{"compound": "PtAgCuAl", "space_group": "Pmmm", "system": "at 9 GPa", "method": "PBEsol", "a [Å]": 3.534, "cell length b [Å]": 3.813, "unit-cell parameter c [Å]": 4.015, "theoretical density [g/cm3]": 12.08, "average nearest-neighbour interatomic distance [Å]": 2.600}